Simulation summary

## amorphous HfO$_{2}$ with 6.7 OH/nm², reaction O-H* + HfCp(NMe2)3 → O-Hf(C5H5)(NMe2)2* + HNMe2 (HfCp(NMe2)3 = (cyclopentadienyl)tris(dimethylamido)hafnium) at a full inhibitor layer of octylphosphonic acid (bound by OctPO3H2 + OH* → PC8H17O3* + H* + H2O; 5.0 per nm²), in-plane cell area 1.19 nm²
optB88-vdW//r²SCAN+rVV10 results
remark: not checked against measurements; a structure isn't fully relaxed; from a constrained structure, not a true saddle; one patch of a glass that a learned potential made; the reference layer relaxed to a lower form
transition-state energy referenced to the reactants at infinite separation: 17.76 eV
activation energy from the adsorbed state: 18.63 eV
TS energy on the inhibited surface relative to that on the uninhibited surface, each at its best site: 19.49 eV